Calculated properties

Within SCAN0, orthorhombic Hg2ZnMgSeTe3 [Amm2] (remark: doubtful: it includes the strain energy of another functional's geometry) is found to have a relative energy vs. Pmm2 ordering of -0.999 meV per atom.